Computed values

crystal	symmetry	case	method	remark	result
PdGa5	I4/mcm	-	vdW-DF-cx	-	density of states N(E) averaged over approximately E_F ± 0.4 eV 0.263 states/eV per atom
ScHfGa	P4/nmm	-	r2SCAN	-	crystal density 7.748 g/cc; average distance from each atom to its closest neighbor 2.877 Å; unit-cell parameter a 4.097 Å; c lattice constant 7.486 Å; mean distance d_avg of the 9 nearest atoms from the Ga site 2.911 Å
KAg2PCl6	R3	-	rev-vdW-DF2	-	enthalpy of formation -0.87 eV/atom
Al5C3N	P63mc	-	r2SCAN	-	Hill shear modulus 124.7 GPa; aggregate Young's modulus Y (VRH) 303.1 GPa; elastic tensor component C11 357.0 GPa; elastic tensor component C12 120.0 GPa; elastic tensor component C13 60.74 GPa
LaYO3	Imma	+2% (100) biaxial strain, out-of-plane dimension fixed	PET-OMat-S (machine-learned potential)	-	strain-induced change in total energy 12.04 meV atom⁻¹; average of the two in-plane principal stresses (tension taken as positive) 5.872 GPa
Mg2CoAl	P63/mmc	in the Mg2PtAl lattice	r2SCAN	-	bulk modulus B_0 58 GPa
chalcopyrite MgGeAs2	-	-	HSE06	-	volume 24.6 Å³ per atom
HfMnCoPt	Pmmm	-	r2SCAN	doubtful: it relaxed to a cell whose proportions differ from the given one's by over 8%	net magnetic moment μ 1.31 Bohr magnetons per atom